Computed values

We ran DFT-HSE06 on β-LiGaO2(010) surface (outermost layer LiGaO2, subsurface LiGaO2, from the bulk band edges) and found that its conduction band minimum below the vacuum level is 2.83 eV.
We ran DFT-HSE06 on the (Zr_Al + F_O) complex in sapphire (Al2O3) (remark: some electrons of F_O–Zr_Al(-3) may be the host's own) and found that its (2−/3−) level relative to the valence band maximum is 7.73 eV and its (2−/3−) level's depth below the conduction band minimum is 0.37 eV.
We ran r2SCAN+rVV10 on BaCaIr2Si2 [P4mm] and found that its magnetisation μ0M is 0.024 T and its degree of spin polarisation at the Fermi energy is -30 %.
When the (100) surface of La4As2O3S6 [Iba2] (ending in As (out of AsS) over S, S, S (out of AsS) and La) is calculated with DFT-r2SCAN, the surface energy per unit area is 0.55 J m⁻².